Simulation summary

| Formula | Space group | System | Functional | Remark | Result |
|---|---|---|---|---|---|
| monoclinic Rb2HSeI | P2_1/m, #11 | - | TASK | doubtful | hole effective mass (harmonic mean over directions) 2.854 mₑ |
| SO2 | P212121 | - | PET-MAD-S 1.6+D3(BJ) (machine-learned potential) | - | lowest zone-centre optic mode frequency (negative when imaginary) 47.60 cm-1 |
| monoclinic AsFCl2 | Cm, #8 | 3 GPa | rVV10 | - | cell length a 5.769 Å; b-axis length 10.00 Å; c-axis length 3.945 Å; crystal density 3.220 g/cm³; mean nearest-neighbor separation 2.046 Å; min. Cl–1NN distance 2.266 Å |
| tetragonal RuIn3 | P4_2/mnm, #136 | under uniaxial strain of +2.4% in the [110] direction | HISS | - | calculated direct band gap 1.113 eV; E_strain 5.775 meV per atom; uniaxial stress σ (positive in tension) 3.465 GPa |